wurtzite GaN [P63mc], Fe on Ga's site next to Sn on Ga's site, charge 0, spin 2, about Cs symmetry, nucleus: Ga with 4 N at 1.90 to 1.97 Å, 3.2 Å from the atom with the most spin, mean of 2 alike
functional: HSE06 hybrid DFT
remark: the isotropic part lacks core polarization
principal ⁶⁹Ga hyperfine value (smallest in size): 5.24 MHz
principal ⁶⁹Ga hyperfine value (middle in size): 6.02 MHz
principal ⁶⁹Ga hyperfine value (largest in size): 7.31 MHz